Simulation summary

At the HSE06 level, SnGeSi6 [Pmm2] (+3% shear strain between [010] and [001]) shows a calculated minimum direct band gap of 0.817 eV, an energy difference ΔE with respect to the unstrained lattice of 4.323 meV atom⁻¹ and a shear stress of 2.098 GPa.
According to HSE06, SrRhP [P-6m2, no. 187] has a calculated band gap of 0.00 eV.
According to PBEsol, MnCo2Al4 [R-3m, no. 166] (remark: not the ground state) has a volume per atom of 13.0 Å3/atom.
At the PBEsol level, KSnSeS2 [P1, no. 1] shows a directional harmonic mean hole mass ⟨1/m_h*⟩⁻¹ of 1.585 m0, a Voigt–Reuss–Hill shear modulus of 7.65 GPa, a Young's modulus (Voigt–Reuss–Hill average) of 20.10 GPa, a highest Gamma-point phonon wavenumber of the calculated cell of 445.0 1/cm, an energy relative to the composition-weighted average of KSnS3 and KSnSe3 in their P-1 forms of 8.890 meV atom⁻¹ and a Poisson's ratio (Voigt–Reuss–Hill average) of 0.315.
At the TM level, Cu3TaS3Te [R3m, no. 160] (shear strain of +3.38% between the [0001] and [1-100] directions) shows an energy difference ΔE with respect to the unstrained lattice of 2.508 meV atom⁻¹ and a shear stress of 1.196 GPa.
At the r2SCAN level, PtGe [P213, no. 198] (remark: without LO-TO splitting) shows a top zone-centre optical mode of 184 1/cm.
At the GFN1-xTB (tight binding) level, SnSi11 [P3m1, no. 156] shows a volume per atom of 22.7 Å3/atom.
According to r2SCAN, CdIn4P4Se [R3m, no. 160] (shear strain of +3.6% between the [1-100] and [11-20] directions) has an energy difference ΔE with respect to the unstrained lattice of 3.585 meV atom⁻¹ and a shear stress of 1.212 GPa.